Computed values

We ran PBEsol+DMFT on ZrCoCu2 (Fmmm) and found that its calculated electronic band gap is 0.0 eV.
When Ce₂CoIr₃B₄C₂ (C222) is calculated with PBEsol, the calculated electronic band gap is 0.0 eV.
We ran HSE06 on a (0 1 0)-oriented surface of Ag₅Cu₄ (Fmmm) (film thickness 6.1 Å) and found that its calculated electronic band gap is 0.0 eV.
When a (0 0 1)-oriented surface of MoCoNi₂ (Cmcm) (film thickness 8.3 Å) is calculated with HSE06, the calculated electronic band gap is 0.0 eV.
We ran HISS+SOC on the (11-20) surface of La2ZnPtO6 (R-3) (11.4 Å film) and found that its calculated electronic band gap is 3.0 eV.
When a (1 0 1)-oriented surface of MoPt (P4/mmm) (film thickness 6.8 Å) is calculated with HSE06, the calculated electronic band gap is 0.0 eV.
When a (101̄0)-oriented surface of SrZn₂ (P6₃/mmc) (film thickness 10.0 Å) is calculated with r2SCAN, the calculated electronic band gap is 0.0 eV.
We ran HSE06 on a (1 1 0)-oriented surface of Pd₈Cu (I4/mmm) (film thickness 17.3 Å) and found that its calculated electronic band gap is 0.0 eV.
We ran r²SCAN+D3(BJ) on a sheet of TiS₂I₂ (C2/m) (3-layer slab) and found that its calculated electronic band gap is 1.0 eV.
We ran HSE12s on a sheet of Cu2MoSe4 (I-42m) (4 layers) and found that its calculated electronic band gap is 1.6 eV.
We ran HSE06+D3 on a sheet of TeS₂ (C2) (1 layer thick) and found that its calculated electronic band gap is 2.7 eV.
We ran HSE06 on a (0001) film of Ni₂Sn₃ (thickness of about 12 Å, with substitution of the outermost Sn by In) and found that its calculated electronic band gap is 0.0 eV.
When a sheet of Sn₃S₂Se₄ (C2/m) (1 layer thick) is calculated with GLLB-SC, the calculated electronic band gap is 1.8 eV.
We ran HSE06 on CaBi2O4 (Fdd2) and found that its calculated electronic band gap is 2.1 eV.
When the (10-11) surface of Ca4Ga2Al (R-3m) (13.1 Å film) is calculated with LDA, the calculated electronic band gap is 0.0 eV.
We ran SCAN on RbLiSnBr₃Cl₃ (P1) and found that its calculated electronic band gap is 2.8 eV.